DFT results

PdAg2Au [F-43m], 197Au Mössbauer spectrum by DFT-r2SCAN → quadrupole splitting (QS) at the Au site 0.00 mm/s
TaMnRuPt [Pmmm] by DFT-r2SCAN → number of 5d electrons per platinum atom in filled states 8.9, EF-referenced center of mass of the occupied Pt 5d partial DOS -4.47 eV